Calculated properties

Ga_i near the a-Al<sub>2</sub>O<sub>3</sub>/a-InGa<sub>3</sub>Zn<sub>2</sub>O<sub>8</sub> interface, 1.8 Å inward from interface 1 in amorphous InGa<sub>3</sub>Zn<sub>2</sub>O<sub>8</sub>, bonded to 4 O at q = +3 and to 3 O + 1 Zn at q = +1; HSE06 hybrid DFT (remark: one site in one model; shallow levels aren't counted; includes a wider rearrangement of the stack; its depth differs with its charge); stable charge with the Fermi level at the VBM of amorphous InGa3Zn2O8: 3 e; stable charge with the Fermi level at the CBM of amorphous InGa3Zn2O8: 1 e
gallium on the hafnium site near the interface of a-HfO<sub>2</sub> on a-InGa<sub>3</sub>Zn<sub>2</sub>O<sub>8</sub>, 5.8 Å from interface 2 in a-HfO<sub>2</sub>, coordinated by 7 O; r2SCAN meta-GGA (remark: one site in one model; shallow levels aren't counted; includes a wider rearrangement of the stack); stable charge with the Fermi level at the VBM of amorphous InGa3Zn2O8: 1 e; stable charge with the Fermi level at the CBM of amorphous InGa3Zn2O8: -1 e